Within r2SCAN, Ca2 Ge1 Si2 (space group C2/m) is found to have a single-crystal elastic constant C44 of 39.7 GPa, a single-crystal elastic constant C55 of 33.9 GPa, a single-crystal elastic constant C66 of 29.0 GPa, a single-crystal elastic constant C15 of -17.3 GPa, a single-crystal elastic constant C25 of 4.2 GPa and a single-crystal elastic constant C35 of -11.9 GPa.
Hf1 Li2 S1 Se2 (space group Immm) was studied in r2SCAN, where its average Bader volume of Li equals 3.7 Å3, its average Bader volume of Hf equals 12.9 Å3, its average Bader volume of Se equals 33.6 Å3 and its average Bader volume of S equals 29.2 Å3.